According to DFT-r2SCAN, Ga on Zn's site next to N on O's site in InGaZnO4 (P2/m) (Ga and Zn ordered in rows, charge 0, on the O site with 2 Ga at 1.89 to 1.90 Å and 2 Zn at 1.99 to 2.34 Å, atom: N with 3 Ga at 1.89 to 2.00 Å and 1 Zn at 1.96 Å, part of the defect) has a ground-state q_Bader(N) of -1.57 e.
According to r2SCAN on r2SCAN+rVV10 geometries, an N atom (bonded to H, C and N) of intact adsorbed 1,2,4-triazole on bare Cu(111) surface (surface concentration Γ = 1.14 nm⁻²) has a Bader atomic charge q(N) in the electronic ground state of -0.89 e, a Bader charge of N with the core hole (hole charge included) of -0.98 e and a Bader electrons gained by the adsorbate upon core-hole creation (overestimates the charge transfer) of 0.69.
According to r2SCAN on r2SCAN+rVV10 geometries, an N atom (bonded to H, and to 3 Ir of the surface) of intact adsorbed NH on bare Ir(111) surface (surface concentration Γ = 0.98 nm⁻²) has a Bader atomic charge q(N) in the electronic ground state of -1.01 e, a Bader charge of N with the core hole (hole charge included) of -1.10 e and a Bader electrons gained by the adsorbate upon core-hole creation (overestimates the charge transfer) of 0.92.
At the r2SCAN on r2SCAN+rVV10 geometries level, an N atom (in H5NSi3; bonded to 3 Si, and to Co of the surface) of reacted trisilylamine (split into H8NSi3 (on Co) and H (on Co)) on bare Co(0001) surface (surface concentration Γ = 1.19 nm⁻²) (remark: other products may be lower) shows a Bader atomic charge q(N) in the electronic ground state of -2.22 e, a Bader charge of N with the core hole (hole charge included) of -1.74 e and a Bader electrons gained by the adsorbate upon core-hole creation (overestimates the charge transfer) of 0.94.
At the r2SCAN on r2SCAN+rVV10 geometries level, an N atom (in a molecule with no bond to the surface; bonded to 2 C and Si) of intact adsorbed SiH2(NEt2)2 on amorphous SiO2 with 4.1 OH per nm² (coverage 0.69 per nm²) (remark: one small patch, and a learned potential made the glass; the surface is metastable, as it has a lower form) shows a Bader atomic charge q(N) in the electronic ground state of -1.58 e, a Bader charge of N with the core hole (hole charge included) of -1.34 e and a Bader electrons gained by the adsorbate upon core-hole creation (overestimates the charge transfer) of 0.08.
At the r2SCAN on r2SCAN+rVV10 geometries level, an N atom (bonded to 2 C and Ga; one of 3 alike) of gaseous tris(diethylamido)gallium (Ga(NEt2)3) (isolated molecule) shows a Bader atomic charge q(N) in the electronic ground state of -1.32 e, a Bader charge of N with the core hole (hole charge included) of -1.19 e and a spread of the N 1s initial-state shifts across like atoms (highest minus lowest) of 0.07 eV.
According to r2SCAN on r2SCAN+rVV10 geometries, an N atom (bonded to 2 C and Hf, and to 2 Mo of the surface) of intact adsorbed Hf(NMe2)4 on p(2×1)-O/Mo(110) (0.5 ML, threefold hollow) (surface concentration Γ = 0.89 nm⁻²) (remark: partly dissociated, with a bond stretched by over 18%; at best metastable, as a reacted form is lower) has a Bader atomic charge q(N) in the electronic ground state of -1.25 e, a Bader charge of N with the core hole (hole charge included) of -1.19 e and a Bader electrons gained by the adsorbate upon core-hole creation (overestimates the charge transfer) of 0.51.
According to r2SCAN on r2SCAN+rVV10 geometries, a surface N atom (bonded to H and Si, and to Ir of the adsorbate; accepting an H bond from N; 0.2 Å above the adsorbate-free surface's top heavy atom) beside the adsorbed product of the step N-H* + Ir(acac)3 → N-Ir(acac)2* + Hacac on Si3N4(0001) (β phase, NH2: 6.0 nm⁻², NH: 6.0 nm⁻²) (surface concentration Γ = 0.67 nm⁻²) (remark: the product may have lower forms) has a Bader atomic charge q(N) in the electronic ground state of -1.62 e and a Bader charge of N with the core hole (hole charge included) of -1.37 e.
According to r2SCAN on r2SCAN+rVV10 geometries, an N atom (in C9H24N3Zr; bonded to 2 C and Zr, and to Zr of the surface; one of 2 alike) of the adsorbed product of the step O-H* + Zr(NEtMe)4 → O-Zr(NEtMe)3* + HNEtMe on hydroxylated (-111) face of monoclinic-phase ZrO2 bearing 4.5 bridging OH groups per square nanometer (surface concentration Γ = 0.75 nm⁻²) (remark: the product may have lower forms) has a Bader atomic charge q(N) in the electronic ground state of -1.31 e, a Bader charge of N with the core hole (hole charge included) of -1.21 e, a Bader electrons gained by the adsorbate upon core-hole creation (overestimates the charge transfer) of 0.22 and a spread of the N 1s initial-state shifts across like atoms (highest minus lowest) of 0.11 eV.
According to DFT-r2SCAN, a H_i-Al_Ga pair in hexagonal GaN (charge state +1) has an average Bader charge of 2 N atoms 3.7 Å from the defect center of -1.60 e, an average Bader charge of 4 Ga atoms 4.0 Å from the defect center of 1.62 e, a Bader partial charge q on one gallium atom lying 4.7 Å from the defect center of 1.61 e, a Bader partial charge q on one nitrogen atom lying 5.2 Å from the defect center of -1.65 e and a Bader partial charge q on one gallium atom lying 5.3 Å from the defect center of 1.61 e.
According to r2SCAN on r2SCAN+rVV10 geometries, an N atom (in C6H18HfN3; bonded to 2 C and Hf, and to Ti of the surface) of the adsorbed product of the step Hf(NMe2)4 → Hf(NMe2)3* + NMe2* on bare rutile TiO2(110) (coverage 0.87 per nm²) (remark: the product may have lower forms) has a Bader atomic charge q(N) in the electronic ground state of -1.28 e, a Bader charge of N with the core hole (hole charge included) of -1.21 e and a Bader electrons gained by the adsorbate upon core-hole creation (overestimates the charge transfer) of 0.29.
According to r2SCAN on r2SCAN+rVV10 geometries, an N atom (bonded to 3 Si, and to Si of the surface) of intact adsorbed trisilylamine on bare CoSi2(111), ending in a Si-Co-Si trilayer (coverage 0.91 per nm²) (remark: at best metastable, as a reacted form is lower) has a Bader atomic charge q(N) in the electronic ground state of -2.34 e, a Bader charge of N with the core hole (hole charge included) of -1.82 e and a Bader electrons gained by the adsorbate upon core-hole creation (overestimates the charge transfer) of 0.47.